DFT results

Crystal & Space group & Method & B_0 [GPa] \\
\hline
Ag3Y6Al2In & Immm & PET-OMat-S (machine-learned potential) & 61 \\